* amorphous ternary oxide containing gallium and zinc in a mole ratio of 5 to 1, Ga atom (bonded to 4 O; 3.70 Å from the defect) at an O vacancy holding one H (charge -1; as H on metal; the missing O was bonded to 3 Ga; nearest metals Ga at 1.6 Å, Ga at 1.7 Å, Ga at 2.1 Å, Ga at 3.2 Å and Ga at 3.6 Å): r²SCAN (remark: not checked against measurements; a learned potential made the glass; metals trap two of the electrons; without the cell's charged background, about 0.2 eV higher per unit of positive charge; with the core hole its sign may differ) initial-state gallium 1s core-electron binding energy minus its mean value in the film without defects 0.26 eV, initial-state chemical shift of the Ga 1s XPS binding energy from the same atom's defect-free value 0.08 eV
* amorphous ternary oxide containing gallium and zinc in a mole ratio of 1 to 1, Ga atom (bonded to 4 O; 3.65 Å from the defect) at an O vacancy holding one H (charge +1; as H on metal; the missing O was bonded to 2 Ga and 1 Zn; nearest metals Ga at 1.8 Å, Zn at 2.0 Å, Ga at 3.1 Å, Ga at 3.5 Å and Zn at 3.6 Å): r²SCAN (remark: not checked against measurements; a learned potential made the glass; without the cell's charged background, about 0.2 eV higher per unit of positive charge; with the core hole its sign may differ) initial-state gallium 1s core-electron binding energy minus its mean value in the film without defects -0.02 eV, initial-state chemical shift of the Ga 1s XPS binding energy from the same atom's defect-free value -0.13 eV
* amorphous ternary oxide containing gallium and zinc in a mole ratio of 2 to 1, Ga atom (bonded to 4 O; 2.49 Å from the defect) at interstitial H (charge -1; as a hydroxyl; nearest metals Zn at 2.3 Å, Ga at 2.4 Å, Ga at 2.5 Å, Zn at 2.6 Å and Ga at 3.3 Å): r²SCAN (remark: not checked against measurements; a learned potential made the glass; it may ionize in a larger cell; metals trap two of the electrons; without the cell's charged background, about 0.2 eV higher per unit of positive charge; with the core hole its sign may differ) initial-state gallium 1s core-electron binding energy minus its mean value in the film without defects -0.04 eV, initial-state chemical shift of the Ga 1s XPS binding energy from the same atom's defect-free value 0.15 eV
* amorphous In-Ga-Zn oxide (In:Ga:Zn = 2:3:1), Ga atom (bonded to 5 O; 3.79 Å from the defect) at an O vacancy holding one H (charge -1; as H on metal; the missing O was bonded to 1 In, 2 Ga and 1 Zn; nearest metals In at 1.6 Å, Ga at 2.0 Å, Ga at 2.1 Å, Zn at 2.7 Å and Ga at 3.5 Å): r²SCAN (remark: not checked against measurements; a learned potential made the glass; it may ionize in a larger cell; metals trap two of the electrons, and in HSE06 such forms are almost never as stable as charge +1; without the cell's charged background, about 0.2 eV higher per unit of positive charge; with the core hole its sign may differ) initial-state gallium 1s core-electron binding energy minus its mean value in the film without defects -0.46 eV, initial-state chemical shift of the Ga 1s XPS binding energy from the same atom's defect-free value 0.06 eV
* amorphous ternary oxide containing indium and gallium in a mole ratio of 1 to 1, Ga atom (neighbours O at 1.88, 1.90, 1.91 and 2.03 Å; H at 1.67 Å; nearest metal In at 2.94 Å; 1.67 Å from the defect) at an O vacancy with one H 2.1 Å away (charge -1; as H on metal; the missing O was bonded to 1 In and 2 Ga; the metals nearest to the vacant site are Ga at 1.4 Å, In at 1.7 Å, Ga at 2.5 Å, Ga at 3.4 Å and Ga at 3.4 Å): r²SCAN (remark: not checked against measurements; a learned potential made the glass; the structure isn't a minimum in HSE06; metals trap two of the electrons, and in HSE06 such forms are almost never as stable as charge +1; without the cell's charged background, about 0.2 eV higher per unit of positive charge; with the core hole its sign may differ) initial-state gallium 1s core-electron binding energy minus its mean value in the film without defects -0.40 eV, initial-state chemical shift of the Ga 1s XPS binding energy from the same atom's defect-free value -0.39 eV
* amorphous In-Ga oxide (In:Ga = 1:2), Ga atom (bonded to 5 O; 3.71 Å from the defect) at an O vacancy holding one H (charge +1; as H on metal; the missing O was bonded to 1 In and 2 Ga; nearest metals Ga at 1.7 Å, In at 2.0 Å, Ga at 2.6 Å, Ga at 3.3 Å and In at 3.4 Å): r²SCAN (remark: not checked against measurements; a learned potential made the glass; without the cell's charged background, about 0.2 eV higher per unit of positive charge; with the core hole its sign may differ) initial-state gallium 1s core-electron binding energy minus its mean value in the film without defects 0.71 eV, initial-state chemical shift of the Ga 1s XPS binding energy from the same atom's defect-free value 0.52 eV